{"compound": "Ba2MnSi2O7Cl", "space_group": "P4bm", "method": "r2SCAN+U", "O 2p orbital occupancy per atom": 5.2, "normalized first moment of the occupied O 2p projected density of states about the VBM [eV]": -2.34, "Cl 3p orbital occupancy per atom": 5.7, "normalized first moment of the occupied Cl 3p projected density of states about the VBM [eV]": -1.91}
{"compound": "orthorhombic KTl2Sb", "space_group": "Cmcm, orthorhombic", "method": "r2SCAN+rVV10", "Sb 5s orbital occupancy per atom": 1.6, "centroid of the occupied Sb 5s PDOS (E_F = 0) [eV]": -8.99, "Sb 5p orbital occupancy per atom": 3.6, "centroid of the occupied Sb 5p PDOS (E_F = 0) [eV]": -2.45}
{"compound": "monoclinic La5YBi6", "space_group": "C2/m, monoclinic", "method": "r2SCAN+rVV10", "La 5d orbital occupancy per atom": 1.9, "La 4f orbital occupancy per atom": 0.2, "centroid of the occupied La 4f PDOS (E_F = 0) [eV]": -1.19, "Y 4d orbital occupancy per atom": 1.8, "Bi 6s orbital occupancy per atom": 1.6, "centroid of the occupied Bi 6s PDOS (E_F = 0) [eV]": -10.30}
{"compound": "monoclinic Mo2P4O15", "space_group": "P21, monoclinic", "method": "r2SCAN+U", "Mo 4d orbital occupancy per atom": 3.5, "normalized first moment of the occupied Mo 4d projected density of states about the VBM [eV]": -4.39, "P 3p orbital occupancy per atom": 1.0, "normalized first moment of the occupied P 3p projected density of states about the VBM [eV]": -6.45, "O 2p orbital occupancy per atom": 4.9, "normalized first moment of the occupied O 2p projected density of states about the VBM [eV]": -3.94}
{"compound": "hexagonal ScAuSi", "space_group": "P63mc, hexagonal", "method": "DFT (r2SCAN)", "Sc 3d orbital occupancy per atom": 1.9, "centroid of the occupied Sc 3d PDOS (E_F = 0) [eV]": -3.20, "Au 5d orbital occupancy per atom": 9.5, "centroid of the occupied Au 5d PDOS (E_F = 0) [eV]": -6.45, "Si 3p orbital occupancy per atom": 3.4, "centroid of the occupied Si 3p PDOS (E_F = 0) [eV]": -4.08}
{"compound": "tetragonal LaAuAl3", "space_group": "I4mm, tetragonal", "method": "DFT (r2SCAN)", "Al 3p orbital occupancy per atom": 2.2, "centroid of the occupied Al 3p PDOS (E_F = 0) [eV]": -3.07}
{"compound": "monoclinic La4B4Br5", "space_group": "C2/m, monoclinic", "method": "r2SCAN+rVV10", "Br 4p orbital occupancy per atom": 5.3, "centroid of the occupied Br 4p PDOS (E_F = 0) [eV]": -5.23}
{"compound": "MgVBr4", "space_group": "P2/m", "method": "r2SCAN+U+rVV10", "V 3d orbital occupancy per atom": 3.7, "normalized first moment of the occupied V 3d projected density of states about the VBM [eV]": -0.73, "Br 4p orbital occupancy per atom": 5.6, "normalized first moment of the occupied Br 4p projected density of states about the VBM [eV]": -3.03}
{"compound": "FrCrBr3", "space_group": "C2/m", "method": "r2SCAN+U+rVV10", "Cr 3d orbital occupancy per atom": 4.7, "normalized first moment of the occupied Cr 3d projected density of states about the VBM [eV]": -2.15, "Br 4p orbital occupancy per atom": 5.6, "normalized first moment of the occupied Br 4p projected density of states about the VBM [eV]": -3.20}
{"compound": "Y2ScRhGa3Ge2", "space_group": "Amm2", "method": "DFT (r2SCAN)", "Ge 4p orbital occupancy per atom": 3.0, "centroid of the occupied Ge 4p PDOS (E_F = 0) [eV]": -3.25}
{"compound": "orthorhombic La6Ni2Cu", "space_group": "Immm, orthorhombic", "method": "DFT (r2SCAN)", "La 5d orbital occupancy per atom": 2.3, "centroid of the occupied La 5d PDOS (E_F = 0) [eV]": -1.49, "La 4f orbital occupancy per atom": 0.1, "centroid of the occupied La 4f PDOS (E_F = 0) [eV]": -1.36, "Ni 3d orbital occupancy per atom": 8.8, "centroid of the occupied Ni 3d PDOS (E_F = 0) [eV]": -2.17}
{"compound": "orthorhombic Nd3Bi7", "space_group": "Immm, orthorhombic", "method": "r2SCAN+rVV10", "Nd 5d orbital occupancy per atom": 2.2, "centroid of the occupied Nd 5d PDOS (E_F = 0) [eV]": -1.79, "Bi 6s orbital occupancy per atom": 1.8, "centroid of the occupied Bi 6s PDOS (E_F = 0) [eV]": -10.49, "Bi 6p orbital occupancy per atom": 3.3, "centroid of the occupied Bi 6p PDOS (E_F = 0) [eV]": -2.09}
{"compound": "tetragonal MgZn2BeO4", "space_group": "I-42m, tetragonal", "method": "DFT (r2SCAN)", "Zn 3d orbital occupancy per atom": 9.9, "normalized first moment of the occupied Zn 3d projected density of states about the VBM [eV]": -4.40, "O 2p orbital occupancy per atom": 5.3, "normalized first moment of the occupied O 2p projected density of states about the VBM [eV]": -2.62}
{"compound": "orthorhombic Pd5CuAl6", "space_group": "Cmmm, orthorhombic", "method": "DFT (r2SCAN)", "Pd 4d orbital occupancy per atom": 9.4, "centroid of the occupied Pd 4d PDOS (E_F = 0) [eV]": -4.22, "Cu 3d orbital occupancy per atom": 9.7, "centroid of the occupied Cu 3d PDOS (E_F = 0) [eV]": -3.87, "Al 3p orbital occupancy per atom": 2.2, "centroid of the occupied Al 3p PDOS (E_F = 0) [eV]": -4.36}
{"compound": "monoclinic Y3Ni4Al2", "space_group": "C2/m, monoclinic", "method": "DFT (r2SCAN)", "Y 4d orbital occupancy per atom": 2.1, "centroid of the occupied Y 4d PDOS (E_F = 0) [eV]": -2.21, "Ni 3d orbital occupancy per atom": 8.9, "centroid of the occupied Ni 3d PDOS (E_F = 0) [eV]": -1.99, "Al 3p orbital occupancy per atom": 2.5, "centroid of the occupied Al 3p PDOS (E_F = 0) [eV]": -2.76}
{"compound": "monoclinic ordered AlSI0.5Br0.5", "space_group": "Cm, monoclinic", "method": "r2SCAN+rVV10", "Al 3p orbital occupancy per atom": 1.6, "S 3p orbital occupancy per atom": 4.7, "normalized first moment of the occupied S 3p projected density of states about the VBM [eV]": -3.66, "I 5p orbital occupancy per atom": 5.2, "normalized first moment of the occupied I 5p projected density of states about the VBM [eV]": -2.07, "Br 4p orbital occupancy per atom": 5.4}
{"compound": "monoclinic Zr2FeGe", "space_group": "P21/m, monoclinic", "method": "DFT (r2SCAN)", "Zr 4d orbital occupancy per atom": 3.1, "centroid of the occupied Zr 4d PDOS (E_F = 0) [eV]": -1.87, "Fe 3d orbital occupancy per atom": 6.7, "centroid of the occupied Fe 3d PDOS (E_F = 0) [eV]": -2.26, "Ge 4s orbital occupancy per atom": 1.4, "centroid of the occupied Ge 4s PDOS (E_F = 0) [eV]": -9.11}
{"compound": "monoclinic GdRuO4", "space_group": "C2/c, monoclinic", "method": "DFT (r2SCAN)", "O 2p orbital occupancy per atom": 4.8, "normalized first moment of the occupied O 2p projected density of states about the VBM [eV]": -3.30}
{"compound": "cubic TiMn2Fe", "space_group": "F-43m, cubic", "method": "DFT (r2SCAN)", "Ti 3d orbital occupancy per atom": 3.1, "centroid of the occupied Ti 3d PDOS (E_F = 0) [eV]": -2.07, "Mn 3d orbital occupancy per atom": 5.6, "centroid of the occupied Mn 3d PDOS (E_F = 0) [eV]": -3.15, "Fe 3d orbital occupancy per atom": 7.0, "centroid of the occupied Fe 3d PDOS (E_F = 0) [eV]": -1.68}
{"compound": "InTaF6", "space_group": "P1", "method": "DFT (r2SCAN)", "In 5s orbital occupancy per atom": 1.9, "normalized first moment of the occupied In 5s projected density of states about the VBM [eV]": -0.57, "In 5p orbital occupancy per atom": 0.3, "normalized first moment of the occupied In 5p projected density of states about the VBM [eV]": -4.64, "Ta 5d orbital occupancy per atom": 2.0, "normalized first moment of the occupied Ta 5d projected density of states about the VBM [eV]": -5.62}
{"compound": "monoclinic FeTaTe4", "space_group": "C2/m, monoclinic", "method": "r2SCAN+rVV10", "Fe 3d orbital occupancy per atom": 6.9, "centroid of the occupied Fe 3d PDOS (E_F = 0) [eV]": -2.52, "Ta 5d orbital occupancy per atom": 4.1, "centroid of the occupied Ta 5d PDOS (E_F = 0) [eV]": -2.86, "Te 5s orbital occupancy per atom": 1.8, "centroid of the occupied Te 5s PDOS (E_F = 0) [eV]": -11.67}
{"compound": "orthorhombic Sc6Fe", "space_group": "Pnma, orthorhombic", "method": "DFT (r2SCAN)", "Sc 3d orbital occupancy per atom": 1.9, "centroid of the occupied Sc 3d PDOS (E_F = 0) [eV]": -1.23, "Fe 3d orbital occupancy per atom": 7.1, "centroid of the occupied Fe 3d PDOS (E_F = 0) [eV]": -1.73}
{"compound": "tetragonal Ca2Ni4Ga3Sn", "space_group": "P-4m2, tetragonal", "method": "DFT (r2SCAN)", "Sn 5s orbital occupancy per atom": 1.4, "centroid of the occupied Sn 5s PDOS (E_F = 0) [eV]": -7.82, "Sn 5p orbital occupancy per atom": 3.0, "centroid of the occupied Sn 5p PDOS (E_F = 0) [eV]": -3.34}
{"compound": "La3Ni3Si", "space_group": "C2/m", "method": "DFT (r2SCAN)", "La 5d orbital occupancy per atom": 2.3, "centroid of the occupied La 5d PDOS (E_F = 0) [eV]": -1.96, "La 4f orbital occupancy per atom": 0.2, "centroid of the occupied La 4f PDOS (E_F = 0) [eV]": -1.56, "Ni 3d orbital occupancy per atom": 8.9, "centroid of the occupied Ni 3d PDOS (E_F = 0) [eV]": -1.93}
{"compound": "tetragonal ZrGeAs", "space_group": "P4/nmm, tetragonal", "method": "DFT (r2SCAN)", "Zr 4d orbital occupancy per atom": 3.1, "Ge 4s orbital occupancy per atom": 1.3, "centroid of the occupied Ge 4s PDOS (E_F = 0) [eV]": -8.57, "Ge 4p orbital occupancy per atom": 2.8, "As 4s orbital occupancy per atom": 1.6, "centroid of the occupied As 4s PDOS (E_F = 0) [eV]": -10.53}
{"compound": "hexagonal La2RuAl", "space_group": "P63cm, hexagonal", "method": "DFT (r2SCAN)", "Al 3p orbital occupancy per atom": 2.0, "centroid of the occupied Al 3p PDOS (E_F = 0) [eV]": -1.81}
{"compound": "monoclinic YP7", "space_group": "P21/c, monoclinic", "method": "DFT (r2SCAN)", "Y 4d orbital occupancy per atom": 1.9, "normalized first moment of the occupied Y 4d projected density of states about the VBM [eV]": -2.78, "P 3p orbital occupancy per atom": 3.4, "normalized first moment of the occupied P 3p projected density of states about the VBM [eV]": -4.12}
{"compound": "CsGd(SeO4)2", "space_group": "P-3", "method": "DFT (r2SCAN)", "Se 4p orbital occupancy per atom": 1.4, "normalized first moment of the occupied Se 4p projected density of states about the VBM [eV]": -5.00, "O 2p orbital occupancy per atom": 4.9, "normalized first moment of the occupied O 2p projected density of states about the VBM [eV]": -1.81}
{"compound": "K2SnS4", "space_group": "C2/m", "method": "r2SCAN+rVV10", "K 3p orbital occupancy per atom": 6.0, "normalized first moment of the occupied K 3p projected density of states about the VBM [eV]": -13.37, "Sn 5s orbital occupancy per atom": 1.2, "normalized first moment of the occupied Sn 5s projected density of states about the VBM [eV]": -8.50, "Sn 5p orbital occupancy per atom": 2.0, "S 3p orbital occupancy per atom": 4.7}
{"compound": "monoclinic Cs3Ac(PO4)2", "space_group": "P21/m, monoclinic", "method": "DFT (r2SCAN)", "P 3p orbital occupancy per atom": 1.1, "normalized first moment of the occupied P 3p projected density of states about the VBM [eV]": -4.51, "O 2p orbital occupancy per atom": 5.0, "normalized first moment of the occupied O 2p projected density of states about the VBM [eV]": -2.22}
{"compound": "HfRhPtAl", "space_group": "I-4m2", "method": "DFT (r2SCAN)", "Hf 5d orbital occupancy per atom": 3.0, "centroid of the occupied Hf 5d PDOS (E_F = 0) [eV]": -3.69, "Rh 4d orbital occupancy per atom": 8.3, "centroid of the occupied Rh 4d PDOS (E_F = 0) [eV]": -3.22, "Pt 5d orbital occupancy per atom": 8.9, "centroid of the occupied Pt 5d PDOS (E_F = 0) [eV]": -4.61}
{"compound": "tetragonal Pd14GaSn", "space_group": "P4/mmm, tetragonal", "method": "DFT (r2SCAN)", "Sn 5s orbital occupancy per atom": 1.3, "centroid of the occupied Sn 5s PDOS (E_F = 0) [eV]": -8.32, "Sn 5p orbital occupancy per atom": 2.4, "centroid of the occupied Sn 5p PDOS (E_F = 0) [eV]": -4.38}